DFT results

When Na2ThAs2 (P-3m1) (+1.2% biaxial strain in the (11-20) plane) is calculated with LC-ωPBE, the volume is 26.2 Å³/atom.

We ran HSE06 hybrid DFT on Rb2MnF5Br (I4mm) (remark: doubtful: it includes the strain energy of another functional's geometry) and found that its formation energy is -2.50 eV/atom.